VFe5S8 (Pm), at 10 GPa; r2SCAN; density of states within about 0.4 eV of the Fermi level: 0.548 states/eV per atom
phosphorus pentaiodide (P4/nmm, tetragonal), under 4 GPa; r2SCAN+D4 (remark: doubtful); density of states within about 0.4 eV of the Fermi level: 0.544 states/eV per atom
Hf₃TaS₂Te₅Se (Pm, monoclinic), -3% isotropic strain within the (010) plane; HSE06+D3(BJ); density of states within about 0.4 eV of the Fermi level: 0.293 states/eV per atom; energy relative to the unstrained cell: 13.91 meV/atom; mean in-plane stress, positive in tension: -3.195 GPa
ZrNbTi₂V₂Ru₂ (P4̄m2, tetragonal); HSEsol; density of states within about 0.4 eV of the Fermi level: 0.526 states/eV per atom; largest spin moment on one atom: 2.278 μB
HfZrTi₂Ni₄Si₄ (Cm, monoclinic), +2.4% strain along [100], no Poisson relaxation; PBEsol; density of states within about 0.4 eV of the Fermi level: 0.718 states/eV per atom; energy relative to the unstrained cell: 4.324 meV/atom; uniaxial stress, positive in tension: 4.399 GPa
VCrC (P3̄1m, trigonal), same cell size and shape as VCrN; PBEsol; density of states within about 0.4 eV of the Fermi level: 0.695 states/eV per atom
Sb₂CrO₂S₃ (I4/mmm, tetragonal), spin-polarized, FM; HSE06; density of states within about 0.4 eV of the Fermi level: 0.249 states/eV per atom; spin polarisation near the Fermi level: 24.30 %; largest spin moment on one atom: 2.892 μB
Sn₃Hg₃S₂Te₄ (Pm, monoclinic); r2SCAN; density of states within about 0.4 eV of the Fermi level: 0.253 states/eV per atom
LaCo₂P (Cmmm, orthorhombic), spin-polarized, FM; optB88-vdW; density of states within about 0.4 eV of the Fermi level: 0.812 states/eV per atom; spin polarisation near the Fermi level: 4.24 %; largest spin moment on one atom: 0.169 μB
HfZr3STe7 (P3m1); LDA; density of states within about 0.4 eV of the Fermi level: 0.333 states/eV per atom
TiAu₄ (Pnma, orthorhombic), +1.5% isotropic strain within the (001) plane; SG4; density of states within about 0.4 eV of the Fermi level: 0.461 states/eV per atom
In3S4 (Fd-3m); PBEsol; density of states within about 0.4 eV of the Fermi level: 0.326 states/eV per atom
B₂Al₅As₄Bi₃ (R3m, rhombohedral), under 1 GPa; SCAN+rVV10; density of states within about 0.4 eV of the Fermi level: 0.123 states/eV per atom
SrCu₂AsF₈ (P1̄, triclinic); r2SCAN (remark: doubtful: the average over energy may be far from the value at the Fermi level itself, and can even change the other way); density of states within about 0.4 eV of the Fermi level: 0.220 states/eV per atom
TaRuCoGa (F-43m); HSE06; density of states within about 0.4 eV of the Fermi level: 0.270 states/eV per atom; spin polarisation near the Fermi level: 97.45 %; largest spin moment on one atom: 1.481 μB
Co₆NiGe₂Si₂ (P3m1, trigonal); SCAN; density of states within about 0.4 eV of the Fermi level: 0.580 states/eV per atom; spin polarisation near the Fermi level: -27.57 %; largest spin moment on one atom: 1.902 μB
ScSb2 (P4/nmm); PBEsol; density of states within about 0.4 eV of the Fermi level: 0.589 states/eV per atom; shear modulus (Hill average): 27.93 GPa; Young's modulus (Hill average): 74.28 GPa; elastic constant C11: 114.2 GPa; elastic constant C12: 73.56 GPa; elastic constant C13: 37.42 GPa
Fe₅GaAl₂ (P4/mmm, tetragonal); PBEsol; density of states within about 0.4 eV of the Fermi level: 1.050 states/eV per atom; spin polarisation near the Fermi level: -28.06 %; largest spin moment on one atom: 2.197 μB; energy relative to the I4/mmm order: 1.612 meV/atom
Hf₂TiMo₉ (Immm, orthorhombic); PBEsol; density of states within about 0.4 eV of the Fermi level: 0.667 states/eV per atom
V₃S (I4̄2m, tetragonal); PBEsol; density of states within about 0.4 eV of the Fermi level: 0.834 states/eV per atom
ZrTi₅S₈ (Cmmm, orthorhombic); optB88-vdW; density of states within about 0.4 eV of the Fermi level: 0.751 states/eV per atom
Cu6BiSbSe8 (Amm2), +3.6% biaxial strain in the (001) plane, other dimensions held; PBEsol (remark: doubtful: the average over energy may be far from the value at the Fermi level itself, and can even change the other way); density of states within about 0.4 eV of the Fermi level: 0.613 states/eV per atom
NbPdSi (Pnma, orthorhombic), (010)-plane biaxial strain: +2.4%, cell clamped out of plane; optB88-vdW; density of states within about 0.4 eV of the Fermi level: 0.586 states/eV per atom
CaTiIrAl (P4₂22, tetragonal); PBEsol (remark: doubtful); density of states within about 0.4 eV of the Fermi level: 0.488 states/eV per atom
tungsten dioxide (Pbcn, orthorhombic); LDA; density of states within about 0.4 eV of the Fermi level: 0.316 states/eV per atom
WMo₄Al₃ (I4/mcm, tetragonal), same cell size and shape as WMo₄Si₃; r2SCAN; density of states within about 0.4 eV of the Fermi level: 0.504 states/eV per atom
Fe₂Pd₈Pt (C2/m, monoclinic); TM; density of states within about 0.4 eV of the Fermi level: 0.911 states/eV per atom; spin polarisation near the Fermi level: -30.25 %; largest spin moment on one atom: 3.304 μB
Zr₂PtNiSi₄ (Pm, monoclinic); r2SCAN; density of states within about 0.4 eV of the Fermi level: 0.476 states/eV per atom
Pd₁₀InHgSe₂ (I4/mmm, tetragonal), -2% isotropic strain within the (001) plane; OFR2; density of states within about 0.4 eV of the Fermi level: 0.365 states/eV per atom
GaAlNSb (Cm, monoclinic), Cm-ordered, unlike-pair fraction 58%; BEEF-vdW (remark: doubtful: a label or description may not fit the structure that was computed); density of states within about 0.4 eV of the Fermi level: 0.185 states/eV per atom
CrPt₅P (P4/mmm, tetragonal), (100)-layered antiferromagnetic order; r2SCAN-L; density of states within about 0.4 eV of the Fermi level: 0.765 states/eV per atom; largest spin moment on one atom: 3.114 μB
Mg₄NiPtS₈ (C2/m, monoclinic), +0.8% uniaxial strain parallel to [100]; LDA (remark: doubtful: the average over energy may be far from the value at the Fermi level itself, and can even change the other way); density of states within about 0.4 eV of the Fermi level: 0.385 states/eV per atom